We ran PBE+D3(BJ) on ordered Mg0.5Cd0.5Ga2O4 (space group No. 216) and found that its mean electron effective mass is 0.23 m_e.

When ordered Sc0.5Ga0.5N(11-20) (space group No. 156) (film 5.0 angstroms in thickness) is calculated with HSE03, the calculated smallest direct gap is 2.375 eV.

We ran WC on C3 Hf2 Ti1 (space group No. 71) and found that its density of states within about 0.4 eV of the Fermi level is 0.156 states/eV per atom.

We ran DFT (PBEsol) on a (11-20)-cut slab of N1 Nb1 (thickness of about 9 Å, with substitution of the outermost Nb by Hf) and found that its density of states within about 0.2 eV of the Fermi level is 0.535 states/eV per atom.

We ran revPBE+D3(BJ) on an Ag_Mg center in Ca1 F4 Mg1 (space group No. 65) (substitution level 1/4) and found that its net spin moment of the cell is 1 μB and its largest spin moment on one atom is 0.567 μB.

We ran HSE06@PBE on Ga1 In1 S3(11-20) (space group No. 161) (film 9.5 angstroms in thickness) and found that its ionization energy is 7.14 eV.

When ordered ScGe2Ta0.5Nb0.5O8 (space group No. 5) is calculated with DFT (PBE), the mean electron effective mass is 2.80 m_e.

When rutile WO2(1 0 0) (film 12.5 angstroms in thickness) is calculated with DFT (PBE), the surface energy is 1.47 J/m2.

When ordered In0.75Ga0.25Te0.25Se0.75 (space group No. 8) is calculated with PBE+D3(BJ), the calculated band gap is 0.32 eV.

We ran HSEsol on O1 S1 Sn1 (space group No. 198) and found that its calculated widest gap near the Fermi level is 0.590 eV and its calculated gap between filled and empty levels is 0.590 eV.

When a Zn_Cu center in Ba2 Cl1 Cu1 O2 (space group No. 166) (substitution level 1/4) is calculated with DFT (PBEsol), the net spin moment of the cell is 1.001 μB and the largest spin moment on one atom is 0.085 μB.

When fcc Cu(1 1 1) (film 8.3 angstroms in thickness) is calculated with DFT (PBE), the density of states within about 0.2 eV of the Fermi level is 0.343 states/eV per atom.

When K1 S2 Sb1(0 0 1) (space group No. 15) (film 8.9 angstroms in thickness) is calculated with MACE-MPA-0 (machine-learned potential), the surface energy is 0.13 J/m2.

We ran HSE06 hybrid DFT on a Zn_Co center in Al2 Co1 O4 (space group No. 227) (substitution level 1/4) and found that its calculated gap between filled and empty levels is 4.996 eV, its net spin moment of the cell is 3 μB and its largest spin moment on one atom is 2.685 μB.

We ran r2SCAN+rVV10 on a 2D sheet of Bi1 Sb1 Te3 (space group No. 11) (layer count 2) and found that its calculated smallest direct gap is 0.620 eV.

When Al9 Ba5 (space group No. 166) is calculated with LAK, the density of states within about 0.4 eV of the Fermi level is 0.411 states/eV per atom.